Calculated properties

DD-PBE0 on HSE06 geometries run on GaN, complex formed by an As-on-N substitution and a Mg-on-Ga substitution, charge 0, spin 1/2, about C3v symmetry, nucleus: Ga with 4 N at 1.93 to 2.00 Å, 4.88 Å from the atom with the most spin, mean of 3 alike finished: ⁶⁹Ga quadrupole coupling constant = 11.7 MHz, site spin magnetisation (Voronoi-cell integration) = 0.004 electrons